PBEsol ΔSCF on r2SCAN+rVV10 geometries run on bare Mo(110) surface, N atom (bonded to 2 C and Ta; one of 2 alike) of intact adsorbed Ta(NMe2)5, coverage 0.89 per nm² (remark: not checked against measurements; partly dissociated, with a bond stretched by over 18%; at best metastable, as a reacted form is lower; the hole is probably overscreened in this small cell; a charge-transfer final state, so the main line may lie higher) finished: core-level N 1s binding-energy shift (relative to N bonded to 2 C and Ta in gaseous Ta(NMe2)5, a mean over 5 such atoms, after adding the adsorbate-free surface's work function) = -0.15 eV
RPBE ΔSCF on r2SCAN+rVV10 geometries run on bare Cu(111) surface, N atom (bonded to 2 C and Sb, and to Cu of the surface; one of 2 alike) of intact adsorbed Sb(NMe2)3, coverage 1.14 per nm² (remark: not checked against measurements) finished: core-level N 1s binding-energy shift (relative to N bonded to 2 C and Sb in gaseous Sb(NMe2)3, after adding the adsorbate-free surface's work function) = -1.13 eV
HSE06 ΔSCF on r2SCAN+rVV10 geometries run on hydroxylated anatase TiO2(001) slab with 4.7 terminally bound OH per nm² of surface, N atom (in C8H20N2Ti; bonded to 2 C and Ti; one of 2 alike) of the adsorbed product of the step O-H* + O-Ti(NEt2)3* → (O)2Ti(NEt2)2* + HNEt2 (earlier: Ti(NEt2)4 binds at O-H and loses NEt2 as HNEt2), coverage 0.78 per nm² (remark: not checked against measurements; the real surface's full reconstruction is left out; the product may have lower forms) finished: core-level N 1s binding-energy shift (relative to N bonded to 2 C and Ti in gaseous Ti(NEt2)4) = 0.53 eV
PBEsol ΔSCF on r2SCAN+rVV10 geometries run on Si(100)-(2×1), with one F on each dimer atom, N atom (in C6H18N3Sn; bonded to 2 C and Sn; one of 3 alike) of reacted Sn(NMe2)4 (split into C6H18FN3Sn (with F from the slab, with no bond to the surface) and C2H6N (on Si)), coverage 0.85 per nm² (remark: not checked against measurements; other products may be lower) finished: ΔBE(N 1s) relative to N bound to 2 C and Sn in TDMASn vapor = 0.61 eV
HSE06 ΔSCF on r2SCAN geometries run on monoclinic HfO2 (P21/c, No. 14), nearest-neighbor Ti_Hf–N_O pair, charge +3, on the O site with 3 Hf at 2.04 to 2.14 Å, atom: N with 2 O at 1.44 to 1.46 Å, 1 Ti at 1.99 Å and 2 Hf at 2.47 to 2.81 Å, part of the defect (remark: such values missed their lab check) finished: N 1s XPS chemical shift vs. N on the O site (q = -1) = 6.81 eV
r2SCAN ΔSCF on r2SCAN+rVV10 geometries run on hydroxylated monoclinic ZrO2(-111), with 4.5 bridging OH per nm², N atom (in C10H31N5Ta; bonded to H, 2 C and Ta; donating an H bond to O) of reacted Ta(NMe2)5 (turned into C10H31N5Ta (with H from the slab, on O)), coverage 0.75 per nm² (remark: not checked against measurements; other products may be lower) finished: N 1s core-level shift vs. N bonded to 2 C and Ta in gas-phase Ta(NMe2)5, averaged over 5 such atoms = 1.33 eV, ground-state (initial-state) contribution to the N 1s binding-energy shift relative to N bonded to 2 C and Ta in gaseous Ta(NMe2)5, averaged over 5 such atoms = 1.67 eV, final-state (screening) part of the N 1s shift relative to N bonded to 2 C and Ta in gaseous Ta(NMe2)5, a mean over 5 such atoms = -0.34 eV
HSE06 ΔSCF run on Si3N4 on the polar faces of GaN, N atom (bonded to 3 Si at 1.71 to 1.83 Å; 4.8 Å from the defect's centre; 5.3 Å into the amorphous Si3N4 from the interface at the N face (000-1) of GaN) at an N vacancy (charge -1; 5.1 Å into the amorphous Si3N4 from the interface at the Ga face (0001) of GaN) in a stack (remark: atoms' shifts narrowly missed their lab check; one small model of the interface; includes a wider rearrangement of the stack; atoms move off their sites; a lower structure may be missing) finished: ΔE_B(N 1s) relative to the same atom in the defect-free system = -0.46 eV
r2SCAN ΔSCF on r2SCAN+rVV10 geometries run on bare (010) surface of NiSi (space group Pnma, b < a and b < c), N atom (in C6H18N3Sn; bonded to 2 C and Sn, and to Si of the surface; N-C 1.48 to 1.49 Å, N-Sn 2.39 Å, N-surface Si 1.86 Å) of reacted Sn(NMe2)4 (split into C6H18N3Sn (on Ni and Si) and C2H6N (on Si)), coverage 0.44 per nm² (remark: not checked against measurements; the thin slab distorts; the surface is metastable, as it has a lower form; other products may be lower) finished: work-function-corrected N 1s binding energy shift (adsorbate-free surface Φ added) from N bonded to 2 C and Sn in tetrakis(dimethylamido)tin(IV) vapour = 0.42 eV, ΔE_B(N 1s), initial-state part (vs. N bound to 2 C and Sn in gas-phase Sn(NMe2)4, adsorbate-free surface WF added) = 2.59 eV, final-state (screening) part of the N 1s shift (relative to N bonded to 2 C and Sn in gaseous Sn(NMe2)4, after adding the adsorbate-free surface's work function) = -2.17 eV
r2SCAN ΔSCF on HSE06 geometries run on SiO2 on Si3N4, N atom (bonded to 1 H at 1.03 Å and 3 Si at 1.81 to 2.06 Å; 4.8 Å from the defect's centre; 3.2 Å into the amorphous Si3N4 from the other interface) at an N vacancy (charge +1; 5.8 Å into the amorphous Si3N4 from the interface) in a stack (remark: atoms' shifts narrowly missed their lab check; one small model of the interface; atoms move off their sites; a lower structure may be missing) finished: N 1s BE shift (reference: mean peak position inside the amorphous Si3N4, defect absent) = 2.50 eV
HSE06 ΔSCF on r2SCAN+rVV10 geometries run on β-Si3N4(0001) with 6.0 NH2 and 6.0 NH per nm², N atom (in a molecule with no bond to the surface; bonded to 2 C and Zr; accepting an H bond from N; one of 4 alike) of intact adsorbed Zr(NEtMe)4, coverage 0.67 per nm² (remark: not checked against measurements) finished: N 1s core-level shift (CLS) referenced to N bonded to 2 C and Zr in a free Zr(NMeEt)4 molecule = -0.63 eV
RPBE ΔSCF on r2SCAN+rVV10 geometries run on bare Al(111) surface, N atom (bonded to 2 C, and to Al of the surface; one of 2 alike) of intact adsorbed Sn(NMe2)4, coverage 0.91 per nm² (remark: not checked against measurements; partly dissociated, with a bond stretched by over 18%; at best metastable, as a reacted form is lower) finished: work-function-corrected N 1s binding energy shift (adsorbate-free surface Φ added) from N bonded to 2 C and Sn in tetrakis(dimethylamido)tin(IV) vapour = -1.36 eV
r2SCAN ΔSCF run on sapphire (Al2O3), nearest-neighbor Si_Al–N_O pair, charge -2, atom: N with 1 Si at 1.69 Å and 3 Al at 1.88 to 1.96 Å, part of the defect (remark: such values missed their lab check) finished: N 1s XPS chemical shift vs. N on the O site (q = -1) = 0.63 eV, initial-state component of the N 1s XPS chemical shift, referenced to nitrogen substituting for oxygen in the -1 charge state = 0.79 eV, final-state relaxation contribution to the N 1s BE shift (reference: N on the O sublattice at charge -1) = -0.16 eV
r2SCAN ΔSCF on r2SCAN+rVV10 geometries run on bare C54-TiSi2(001), N atom (in C8H24N4Ta; bonded to 2 C and Ta; N-C 1.44 to 1.45 Å, N-Ta 2.03 Å) of reacted Ta(NMe2)5 (split into C8H24N4Ta (on Si and Ti) and C2H6N (on Ti)), coverage 0.64 per nm² (remark: not checked against measurements; the thin slab distorts; the surface is metastable, as it has a lower form; other products may be lower) finished: core-level N 1s binding-energy shift (relative to N bonded to 2 C and Ta in gaseous Ta(NMe2)5, a mean over 5 such atoms, after adding the adsorbate-free surface's work function) = -1.06 eV, initial-state part of the N 1s shift (relative to N bonded to 2 C and Ta in gaseous Ta(NMe2)5, a mean over 5 such atoms, after adding the adsorbate-free surface's work function) = 0.74 eV, final-state (screening) part of the N 1s shift (relative to N bonded to 2 C and Ta in gaseous Ta(NMe2)5, a mean over 5 such atoms, after adding the adsorbate-free surface's work function) = -1.80 eV
r2SCAN ΔSCF on r2SCAN+rVV10 geometries run on p(2×2) asymmetric-dimer reconstruction of clean Ge(100), N atom (bonded to 2 C and Hf) of intact adsorbed HfCp(NMe2)3, coverage 0.78 per nm² (remark: not checked against measurements; partly dissociated, with a bond stretched by over 18%) finished: N 1s core-level shift (CLS) vs. N bonded to 2 C and Hf in gas-phase CpHf(NMe2)3, averaged over 3 such atoms = 0.12 eV, initial-state effect on the N 1s CLBE shift, referenced to N bonded to 2 C and Hf in HfCp(NMe2)3 vapor, mean over 3 such atoms = 1.74 eV, final-state (screening) part of the N 1s shift relative to N bonded to 2 C and Hf in gaseous HfCp(NMe2)3, a mean over 3 such atoms = -1.62 eV
PBEsol ΔSCF on r2SCAN+rVV10 geometries run on amorphous InGaZnO4 with a surface OH density of 6.9 nm⁻², N atom (bonded to 3 C, and to Zn of the surface) of intact adsorbed (3-dimethylaminopropyl)dimethylindium, coverage 0.86 per nm² (remark: not checked against measurements; one small patch, and a learned potential made the glass; the surface is metastable, as it has a lower form; partly dissociated, with a bond stretched by over 18%; a bond of the surface opens) finished: core-level N 1s binding-energy shift (relative to N bonded to 3 C and In in gaseous InMe2(dmp)) = -0.71 eV
r2SCAN ΔSCF on r2SCAN+rVV10 geometries run on α-cristobalite SiO2(101) surface with 4.9 single silanol groups per nm², N atom (in C9H17HfN2; bonded to 2 C and Hf; accepting an H bond from O; one of 2 alike) of the adsorbed product of the step O-H* + HfCp(NMe2)3 → O-Hf(C5H5)(NMe2)2* + HNMe2, coverage 0.61 per nm² (remark: not checked against measurements; the product may have lower forms) finished: N 1s core-level shift (CLS) vs. N bonded to 2 C and Hf in gas-phase CpHf(NMe2)3, averaged over 3 such atoms = 0.64 eV, initial-state effect on the N 1s CLBE shift, referenced to N bonded to 2 C and Hf in HfCp(NMe2)3 vapor, mean over 3 such atoms = 1.11 eV, final-state (screening) part of the N 1s shift relative to N bonded to 2 C and Hf in gaseous HfCp(NMe2)3, a mean over 3 such atoms = -0.47 eV